Computed values

* clean Si(001)-(2×1) surface, band of the scissor of PH2 bonded to Si (one mode per cell) at the reacting site after the step PH3(g) → PH2* + H* (at the two atoms of one dimer (bare Si and bare C)), slab model with a cell area of 2.4 nm²: rev-vdW-DF2 (remark: not checked against measurements; the product may have lower forms) integrated IR absorption intensity per cell, polarised along the surface normal 2.0 km/mol